DFT results

| Compound | Symmetry | Case | Functional | Remark | Energy of formation [eV/atom] | experimental value |
|---|---|---|---|---|---|---|
| Mg₃O₄Zn | Pmmm | - | GGA-PBEsol | - | -2.42 | - |
| Cr₃Fe₄S₈Ti | P3̄m1 | - | RPBE | not the ground state; doubtful: it includes the strain energy of another functional's geometry | -0.58 | - |
| C₂MoTa | P6̄m2 | - | r2SCAN meta-GGA | - | -0.25 | - |
| HfO₄Sn | P2₁/m | - | GGA-PBE | - | -2.52 | - |
| MgO₅SnTi | Cmc2₁ | - | GGA-PBEsol | doubtful: it includes the strain energy of another functional's geometry | -2.52 | - |
| MgCdCl4 | C2/m | - | MACE-MPA-0+D3(BJ) (machine-learned potential) | - | -1.69 | - |
| MnPdSi | P6̄2m | - | r2SCAN meta-GGA | - | -0.54 | - |
| α-GaGeTe | - | two-dimensional crystal, 1-layer | PBE+D3(BJ) | - | -0.16 | - |
| GeIn₂Te₄ | R3̄m | - | rev-vdW-DF2 | - | -0.20 | - |
| BaCP₂ | R3̄m | - | GGA-PBE | doubtful: it includes the strain energy of another functional's geometry | -0.19 | - |
| N₃Ta₂Zr | P6̄2m | - | optB88-vdW | doubtful: it includes the strain energy of another functional's geometry | -1.56 | - |
| rock-salt ScN | Fm-3m | - | LAK | doubtful: it includes the strain energy of another functional's geometry | -2.11 | formation enthalpy = -75 kcal/mol (298 K) |
| LiO₃Os | R3̄c | - | GGA-PBE | - | -1.33 | - |
| antiperovskite BiCa₃N | - | - | rSCAN | doubtful: it includes the strain energy of another functional's geometry | -1.19 | - |
| Ti3SnO8 | R-3 | - | GGA-PBEsol | - | -2.63 | - |
| ReWMo2P4As4 | P1 | - | GGA-PBEsol | - | -0.32 | - |